Pd6Zn2B, (111) slab, thickness ≈ 9 Å, indices referred to the ordered cell, Pt substituted for the outermost Pd | HSE12s | theoretical band gap: 0.0 eV
layered antiperovskite Na4OI2, (100) slab, slab thickness = 11.6 Å | PBEsol | theoretical band gap: 2.1 eV
monoclinic Mo2Rh2Pt5 in C2/m, No. 12 | HSE06 | theoretical band gap: 0.0 eV
orthorhombic GdSI in Pmmn, No. 59, free-standing 2D crystal, 1 layer thick | HSE06+D3(BJ) | theoretical band gap: 3.5 eV
trigonal InGa2N2As in P3m1, No. 156, (11-20) slab, slab thickness = 3.6 Å | HSE06 | theoretical band gap: 2.8 eV
tetragonal Sr2Ti2As2OF2 in I4/mmm, No. 139, (100) slab, slab thickness = 8.0 Å | HSE06 | theoretical band gap: 0.3 eV
hexagonal Hf4SnC2Se in P-6m2, No. 187, (11-20) slab, slab thickness = 8.4 Å | optPBE-vdW | theoretical band gap: 0.0 eV
beta-Cr2N in P-31m | HSE06 | theoretical band gap: 0.0 eV; vs measured: band gap 0 eV (metallic, no gap)
tetragonal YMn2Si2 in I4/mmm, No. 139 | HSE06 | theoretical band gap: 0.0 eV
monoclinic Ti3Al7 in C2/m, No. 12 | PBEsol | theoretical band gap: 0.0 eV
K2MnCl6 in Fm-3m | GW (G₀W₀@HSE06) | theoretical band gap: 3.5 eV
orthorhombic La3Pd2Au3 in Cmcm, No. 63 | HISS | theoretical band gap: 0.0 eV
PdIn, (001) film, about 10 Å thick | HSE06 | theoretical band gap: 0.0 eV
tetragonal Y2RuF2 in I4/mmm, No. 139 | r2SCAN | theoretical band gap: 0.0 eV
VMo2 in I4/mmm, (001) surface, 9.2 Å film | MVS | theoretical band gap: 0.0 eV
BaMgAu2Zn, (100) film, about 9 Å thick, with Ag for the outermost Au | HSE06 | theoretical band gap: 0.0 eV
tetragonal Rb2Hg2SnI4 in I4/mmm, No. 139 | r2SCAN (remark: doubtful: the gap is so narrow that the bands may be crossed or inverted) | theoretical band gap: 0.1 eV
TlSeO2F in P21/m | EV93 | theoretical band gap: 3.5 eV
tetragonal Ba4As2O in I4mm, No. 107, (100) slab, slab thickness = 10.1 Å | vdW-DF-cx | theoretical band gap: 1.0 eV
monoclinic In2Sb2S3Te3 in Pm, No. 6, free-standing 2D crystal, 1 layer thick | HSE06+D3(BJ) | theoretical band gap: 0.0 eV
RuIr2NiAl4 in P4mm, (110) surface, 4.2 Å film | r2SCAN+rVV10 | theoretical band gap: 0.0 eV
orthorhombic MgCd2SSe2 in Cmc21, No. 36 | PBEsol+D3 | theoretical band gap: 1.3 eV
orthorhombic Mg2MnSe3 in Imm2, No. 44, (100) slab, slab thickness = 8.4 Å | PBEsol (remark: not the ground state) | theoretical band gap: 1.2 eV
rhombohedral CoNiCu2 in R-3m, No. 166, (11-20) slab, slab thickness = 4.9 Å | HISS | theoretical band gap: 0.0 eV
RuSe2 in C2/m | HSE06+D3 | theoretical band gap: 0.7 eV; vs measured: RuSe2 (Pa-3): band gap 0.9 eV
orthorhombic ordered Mg0.5Zn0.5Se in Cmmm, No. 65 | DD-RSH-CAM | theoretical band gap: 3.5 eV
orthorhombic ThTlAuSeS2 in Cmcm, No. 63 | WC | theoretical band gap: 1.5 eV
BaFeP in P4/nmm | PBEsol+DMFT | theoretical band gap: 0.0 eV
rhombohedral LiRuO3 in R-3c, No. 167 | r2SCAN | theoretical band gap: 0.0 eV
monoclinic SrV2O6 in C2/c, No. 15, (001) slab, slab thickness = 8.4 Å | r2SCAN | theoretical band gap: 3.1 eV
trigonal Ni2Cu7 in P-31m, No. 162, (10-10) slab, slab thickness = 3.7 Å | HSE06 | theoretical band gap: 0.0 eV
rhombohedral ordered Hf0.25Zr0.75Se2 in R-3m, No. 166, free-standing 2D crystal, 3-layer slab | HISS+SOC | theoretical band gap: 1.1 eV